Computed values

Compound  Symmetry  Case  Functional  Remark  Electron effective mass [m0]
ordered Hf$_{0.5}$Ti$_{0.5}$I$_{4}$  P2  -0.5% uniaxial strain parallel to [100]  PBE  doubtful  2.32
normal spinel cobalt gallate  -  -  PBE  -  0.34
Cu$_{2}$InScO$_{4}$  P-3m1  -  GLLB-SC  -  0.52
GeSb$_{2}$SeTe$_{3}$  -  2D slab  PBE  -  0.10